| formula | symmetry | system | functional | remark | result |
|---|---|---|---|---|---|
| Cs2PbSnBr6 | Fm-3m | ε_[001] = -0.8%, uniaxial | LDA | doubtful: the result may have an error that comes from the set-up or the analysis | average electron effective mass 0.10 m_e |
| KRbCd2O3 | R-3m | - | PBE | - | E_f -0.78 eV per atom |
| MoSb2 | Pnnm | - | PBEsol | - | N(E) within ~0.2 eV of E_F 0.797 states/eV per atom |
| AgLiCl2 | R-3m | ε_[0001] = -1%, uniaxial | PBEsol | - | theoretical E_g (direct) 2.881 eV |